formula	space group	system	theory	remark	result	experiment
TaW4Mo	P21/m	Ti substituting for Ta, 1 in 4	r²SCAN-L	doubtful: it includes the strain energy of another functional's geometry	substitution energy -0.1 eV	-
PtMnGe	P-6m2	(11-20) slab, 8.5 Å film	MACE-MPA-0 (machine-learned potential)	-	surface energy 1.3 J/m²	-
AlCuPt2	P4/mmm	substitutional mercury on the aluminum site (Hg_Al), 1 in 8	hybrid DFT (HSE06)	-	density of states within about 0.4 eV of the Fermi level 0.182 states/eV per atom	-
HfTe2Cl2	C2/m	-	WC	doubtful: it includes the strain energy of another functional's geometry	formation energy -1.1 eV per atom	-
Ru2HfSi2	I4/mmm	(100) slab, 4.0 Å film	WC	-	work function 4.7 eV	-
CsSrCl3	P4/mbm	(100) surface, 3.9 Å film	PBEsol+D4+SOC	-	surface energy 0.3 J/m²	-
CuAu-type copper indium sulfide	-	-	M06-HF	-	computed widest gap near the Fermi level 6.703 eV; computed gap between filled and empty levels 6.703 eV	CuInS2 (phase not stated): band gap 1.45 eV (photocathode material)
antiperovskite Ca3GeN	-	substitutional lead on the germanium site (Pb_Ge), 1 in 8	hybrid DFT (HSE06)	-	density of states within about 0.4 eV of the Fermi level 0.537 states/eV per atom	-
Al2LaCaSi2	P-3m1	neutral calcium self-interstitial (Ca_i), 24-atom cell	DFT (LDA)	-	density of states within about 0.4 eV of the Fermi level 0.414 states/eV per atom	-
In2Si2O7	C2/m	Y substituting for In, 1 in 8	BLYP	doubtful: it includes the strain energy of another functional's geometry	substitution energy -6.4 eV	-
HfZrSn	P4/nmm	-	OFR2	-	computed band gap 0.0 eV	-
Pd3FeTi4	P4/mmm	(110) slab, 6.0 Å film	DFT (PBEsol)	-	work function 4.2 eV	-
perovskite potassium tantalate	-	substitutional lithium on the tantalum site (Li_Ta), 1 in 8	GAM	-	substitution energy 10.7 eV	-
Co3Zr2Si5	C2/c	substitutional aluminum on the silicon site (Al_Si) (site 1 of 3), 1 in 20	DFT (r2SCAN)	-	lattice constant a 11.99 Å; lattice constant b 9.356 Å; lattice constant c 5.469 Å; mean distance from the doped site to its 4 nearest neighbours 2.341 Å; change in volume per atom 0.529 %	-
Au5Hf	Cmmm	-	r²SCAN+D3(BJ)	-	formation energy -0.3 eV per atom	-
indium antimonide-I	-	-	BEEF-vdW	-	computed gap between filled and empty levels 0.000 eV	-
Al6Cu7	R-3m	(10-11) slab, 4.1 Å film	r²SCAN+D3(BJ)	-	surface energy 1.7 J/m²	-
Al4Cu	R-3m	(11-20) slab, 11.2 Å film	r²SCAN+D3(BJ)	-	work function 4.2 eV	-
ordered Hf0.75Ti0.25Bi	Pmmn	freestanding sheet, 1 layer	r²SCAN+SOC	-	work function 4.4 eV	-
WV4Zr	F-43m	neutral vanadium vacancy (Vac_V), 24-atom cell, from the pure elements	mBEEF	doubtful: it includes the strain energy of another functional's geometry	formation energy 2.7 eV	-
Ni6Ge2Si	P-62m	(10-10) surface, 16.7 Å film	HSE12s	-	density of states within about 0.2 eV of the Fermi level 0.277 states/eV per atom	-
HfSc2B6	P6/mmm	-	DFT (PBEsol)	-	lowest optical phonon at the zone centre (negative if imaginary) 222.9 cm⁻¹	-
iridium oxide	Pa-3	substitutional arsenic on the oxygen site (As_O), 1 in 16	HSE12s	-	density of states within about 0.4 eV of the Fermi level 0.404 states/eV per atom	-
ordered Ga0.375Al0.625As0.75Sb0.25	R3m	-	BEEF-vdW	-	bulk modulus 56 GPa	-
CuTi10Sb5	C2	-	HSEsol	-	density of states within about 0.4 eV of the Fermi level 0.525 states/eV per atom	-
TiAg2MgS4	I-4	-	PET-OMAD-S (machine-learned potential)	-	elastic constant C44 17.30 GPa; Poisson's ratio (Hill average) 0.396; longitudinal speed of sound in a polycrystal 4.574 km/s; transverse speed of sound in a polycrystal 1.902 km/s; elastic Debye temperature 228.8 K	-
ordered MoSe0.5Te1.5	-	neutral antisite molybdenum on the selenium sublattice (Mo_Se) in a sheet, 36-atom cell, from the pure elements	PET-OMAD-S (machine-learned potential)	-	formation energy 4.4 eV	-
GaIn4NAs4	I-4	-	r²SCAN+D4	-	volume 24 Å³ per atom	-
PtNaRbF6	P312	neutral sodium self-interstitial (Na_i), 27-atom cell, from the pure elements	DFT (LDA)	doubtful: it includes the strain energy of another functional's geometry	formation energy -1.7 eV	-
ordered GeSb2S1.5Te2.5	Cm	-	hybrid DFT (HSE06)	-	computed gap between filled and empty levels 0.091 eV	-
PbPo	Fm-3m	(001) surface, 6.6 Å film	hybrid DFT (HSE06)	-	mean distance to the nearest neighbour 3.074 Å; distance between the film's outermost nuclei 3.528 Å; shortest distance between two atoms 3.074 Å	-
CuTi2Si2	C2/m	-	DFT (r2SCAN)	-	computed band gap 0.0 eV	-